Task: estimate the HSE06-D3(BJ)//r2SCAN+rVV10 with a CCSD(T) cluster correction result for the reaction O-Ge(OEt)3* + H2O → O-Ge(OH)(OEt)2* + EtOH (co-reactant's ligand exchange; following O-H* + Ge(OEt)4 → O-Ge(OEt)3* + EtOH; the grafted Ge is bonded to one O of the surface) on α-cristobalite SiO2(101) with a single-silanol density of 4.9 nm⁻² (slab area 1.63 nm² per cell) (remark: r2SCAN+rVV10 missed its lab check on barriers; a higher saddle may lie on the way).
Answer: Ea (from the adsorbed state) 1.19 eV, relative energy of the TS (separated reactants = 0) 0.45 eV, reverse energy barrier from the product state before desorption 0.90 eV and overall barrier Eb (biggest climb from any state to a downstream state, up to and including desorption) 1.19 eV